{"formula": "Zr5SiN8", "sg": "R-3m, No. 166", "xc": "DFT (r2SCAN)", "frequency of the highest optical mode at Γ in the computed cell [cm⁻¹]": 820.3}
{"formula": "magnesium gold sulfide MgAu2S4", "sg": "I4_1/a, No. 88", "xc": "hybrid DFT (HSE06)", "frequency of the highest optical mode at Γ in the computed cell [cm⁻¹]": 387.3}
{"formula": "stannite Zn2CuInS4", "sg": "I-42m", "xc": "DFT (r2SCAN)", "frequency of the highest optical mode at Γ in the computed cell [cm⁻¹]": 336.6}
{"formula": "TaP (tantalum monophosphide)", "sg": "I4_1md, No. 109", "xc": "MACE-MPA-0 (machine-learned potential)", "frequency of the highest optical mode at Γ in the computed cell [cm⁻¹]": 334.9}
{"formula": "HfScYMgO6", "sg": "R3, No. 146", "xc": "hybrid DFT (HSE06)", "frequency of the highest optical mode at Γ in the computed cell [cm⁻¹]": 676.9, "formation energy referenced to the R3 phases of MgY2HfO6 and MgSc2HfO6 [meV/atom]": 15.93}
{"formula": "yttrium indium nitride YIn3N4", "sg": "P-43m, No. 215", "xc": "DFT (PBEsol)", "frequency of the highest optical mode at Γ in the computed cell [cm⁻¹]": 590.7}
{"formula": "AlGaSrTe2S2", "sg": "Pnc2, No. 30", "xc": "r2SCAN+D3(BJ)-ATM", "frequency of the highest optical mode at Γ in the computed cell [cm⁻¹]": 446.8, "formation energy referenced to the P4/nbm phases of SrGaAlTe4 and SrGaAlS4 [meV/atom]": 52.52}
{"formula": "calcium scandium tantalum oxide Ca2ScTaO6", "sg": "Fm-3m, No. 225", "xc": "DFT (PBEsol)", "frequency of the highest optical mode at Γ in the computed cell [cm⁻¹]": 906.5}
{"formula": "AlSb (aluminium antimonide)", "xc": "DFT (PBEsol)", "frequency of the highest optical mode at Γ in the computed cell [cm⁻¹]": 311.0}
{"formula": "barium titanium tin sulfide Ba2TiSnS6", "sg": "R-3, No. 148", "xc": "hybrid DFT (HSE06)", "frequency of the highest optical mode at Γ in the computed cell [cm⁻¹]": 387.1}
{"formula": "AuGeSb", "sg": "P3m1, No. 156", "xc": "PET-OMat-S (machine-learned potential)", "remark": "doubtful: it relaxed to a cell whose proportions differ from the given one's by over 8%", "frequency of the highest optical mode at Γ in the computed cell [cm⁻¹]": 133.9}
{"formula": "rubidium potassium iridium bromide Rb2KIrBr6", "sg": "Fm-3m, No. 225", "xc": "PBE0-1/3", "frequency of the highest optical mode at Γ in the computed cell [cm⁻¹]": 230.0}
{"formula": "Na2LiAlH6", "sg": "Fm-3m", "xc": "DFT (r2SCAN)", "frequency of the highest optical mode at Γ in the computed cell [cm⁻¹]": 1703}
{"formula": "LiFeF4", "sg": "Cmmm", "case": "+0.8% uniaxial strain along [100]", "xc": "DFT (r2SCAN)", "frequency of the highest optical mode at Γ in the computed cell [cm⁻¹]": 538.7, "highest spin moment of any atom [μ_B]": 4.119, "strain energy per atom [meV/atom]": 0.364, "uniaxial stress (+ tensile, − compressive) [GPa]": 1.334}
{"formula": "LiTeO3F", "sg": "C2/m", "xc": "HSE06+D3(BJ)", "frequency of the highest optical mode at Γ in the computed cell [cm⁻¹]": 921.0}
{"formula": "Ca3Ta2O8", "sg": "R-3m", "xc": "DFT (PBEsol)", "frequency of the highest optical mode at Γ in the computed cell [cm⁻¹]": 910.0}
{"formula": "intermetallic Y3Co2Pd", "sg": "P4/mmm, No. 123", "xc": "SevenNet-0 (machine-learned potential)", "frequency of the highest optical mode at Γ in the computed cell [cm⁻¹]": 184.0}
{"formula": "MgNb2O2F8", "sg": "C2/m", "xc": "r2SCAN+D3(BJ)", "frequency of the highest optical mode at Γ in the computed cell [cm⁻¹]": 1038}
{"formula": "PbBa2SiSe6", "sg": "C2, No. 5", "xc": "DFT (PBEsol)", "frequency of the highest optical mode at Γ in the computed cell [cm⁻¹]": 438.5}
{"formula": "PbGeP2", "sg": "I-42d", "xc": "hybrid DFT (HSE06)", "frequency of the highest optical mode at Γ in the computed cell [cm⁻¹]": 388.5}
{"formula": "BiSbF6", "sg": "Amm2", "xc": "DFT (PBEsol)", "frequency of the highest optical mode at Γ in the computed cell [cm⁻¹]": 419.9}
{"formula": "intermetallic ZrAuAl", "sg": "P-6m2, No. 187", "xc": "DFT (r2SCAN)", "frequency of the highest optical mode at Γ in the computed cell [cm⁻¹]": 333.7}
{"formula": "B4Se4Cl3F", "sg": "Amm2, No. 38", "xc": "SevenNet-l3i5+D3(BJ) (machine-learned potential)", "frequency of the highest optical mode at Γ in the computed cell [cm⁻¹]": 1209}
{"formula": "Mg3Al", "sg": "Fmmm", "xc": "MACE-MPA-0 (machine-learned potential)", "frequency of the highest optical mode at Γ in the computed cell [cm⁻¹]": 246.8}